## Mo4S7Te (Cm), neutral Te-on-S antisite defect (site 5 of 7), 24-atom simulation cell, with respect to the elemental phases
r²SCAN+D3(BJ) results
E_f: 1.21 eV

## SrHfO3 (R-3c), Sb substituting for Hf, 1-in-6 replacement
MS-PBEl results
total magnetization of the cell: 1 μB
max. atomic spin moment m_s: 0.287 μB

## SnGeSeTe(010) slab (R3m), film thickness 4.2 Å
PBEsol results
calculated bandgap: 0.79 eV

## PdAuNiSn2 (P3m1)
PBEsol results
D(E) averaged from about 0.2 eV below to about 0.2 eV above E_F: 0.386 states/eV per atom

## BaRh2SnAs (I4mm), P substituting for As, 1-in-5 replacement
BEEF-vdW results
D(E) averaged from about 0.4 eV below to about 0.4 eV above E_F: 0.512 states/eV per atom

## TiCo3Al2(110) slab (P4/mmm), film thickness 8.2 Å
PBEsol+DMFT results
calculated bandgap: 0.00 eV

## PbTe2 (Pa-3), (001) surface, 11.4 Å film
HSE06 results
calculated minimum direct band gap: 0.957 eV

## Ga7P6As (R3), neutral P-site vacancy (site 2 of 2), supercell size: 28 atoms
HSE06 results
remark: doubtful: a missing or small moment may come from starting with too little spin, or none
calculated gap between the highest occupied and lowest unoccupied levels: 0.000 eV